Calculations on Ra2MgF6 (I4/mmm) with hybrid DFT (HSE06) yield a ΔEf of -3.8 eV per atom.
With hybrid DFT (HSE06), we obtain for the (101) surface of MoNi4 (I4/m) (11.9 Å film) an E_vac − EF of 4.7 eV.
With DFT-PBEsol, we obtain for ordered AlP0.8Sb0.2 (C2/m) an atomic volume of 17 Å3/atom.
Calculations on the (110) surface of Sc8RuCu2 (C2/m) (t_film = 8.9 Å) with r2SCAN+SOC yield a surface formation energy of 1.6 J/m².
Calculations on Zr3Pd2In (P4/mmm) with DFT (r2SCAN) yield a unit-cell parameter a of 3.192 Å and a c of 11.60 Å.
Calculations on TiNi6Al (P4/mmm) with WC yield a DOS within ~0.4 eV of EF of 0.793 states/eV per atom.
With DFT (r2SCAN), we obtain for LuNbSi (P4/nmm) a DOS within ~0.4 eV of EF of 0.700 states/eV per atom.
Calculations on a neutral vacancy on the K sublattice in KIBr2 (R-3m) (periodic cell with 28 atoms) with DFT (LDA) (remark: doubtful) yield a total spin magnetic moment of the cell of 0.000 Bohr magnetons and a maximum site-projected spin moment of 0.000 Bohr magnetons.